Crystal & Symmetry & Functional & Density of states within about 0.2 eV of the Fermi energy [states/eV per atom] & Average Fermi velocity [10⁵ m/s] & Spin polarization near the Fermi level [%] & Maximum spin magnetic moment on a single atom [μ_B] \\
\hline
TiTaZn2 & P4/mmm & r²SCAN+rVV10 & 0.420 & 5.895 & 8.56 & 0.829 \\